Crystal & Space group & Case & Theory & Remark & Result \\
\hline
TiCrN$_2$ & P4/mmm & Fe$_{\mathrm{Cr}}$ defect, 1 in 8 & GGA-PBEsol & - & N(E) within ~0.4 eV of E$_F$ 0.465 states/eV per atom; spin polarization near the Fermi level 12.69 %; total spin moment per cell 19.78 μB; maximum atom-resolved spin moment 2.722 μB \\
VSi3C4 & P3m1 & B substituting for C (site 4 of 4), 1 in 16 & r²SCAN & - & N(E) within ~0.4 eV of E$_F$ 0.216 states/eV per atom; spin polarization near the Fermi level 38.60 %; total spin moment per cell 2.845 μB; maximum atom-resolved spin moment 0.635 μB \\
La$_5$Bi$_3$ & P6$_3$/mcm & neutral La$_{\mathrm{i}}$ defect, 32-atom cell & GGA-PBEsol & - & N(E) within ~0.4 eV of E$_F$ 0.933 states/eV per atom \\
Sn$_2$Si$_6$C$_7$Ge & P3m1 & P$_{\mathrm{C}}$ defect (site 5 of 7), 14.3% P & GGA-PBE & doubtful & N(E) within ~0.4 eV of E$_F$ 0.199 states/eV per atom \\